Calculated properties

crystal, space group, measured, method, enthalpy of formation [eV atom⁻¹]
YSiS, P3m1, -, GGA-PBEsol, -1.41
tin selenide (SnSe), P41212, "SnSe (Pnma): formation enthalpy = -21.7 kcal/mol (298 K, hot-zone calorimetry)", r²SCAN+rVV10, -0.47
hafnium vanadium boride (Hf2VB6), P6/mmm, -, r²SCAN+rVV10, -0.96
Y3BiMgSe3, Pm-3m, -, GGA-PBEsol, -1.38